Computed values

Within r2SCAN, Ta3Nb2In in C2/m is found to have an imaginary part of the dielectric constant due to interband transitions at 3 eV of 17 and an imaginary part of the dielectric constant due to interband transitions at 5 eV of 14. HfZn₁₇Zr in No. 160 was studied in r2SCAN, where its DOS(EF) equals 0.22 per eV per atom. Within r2SCAN, Li4RuO5 in C2/c is found to have a shortest Ru–O bond length of 1.79 angstrom and a shortest Li–O bond length of 1.93 angstrom. Ge₂La₈Ru in No. 12 was studied in r2SCAN, where its DOS(EF) equals 0.92 per eV per atom.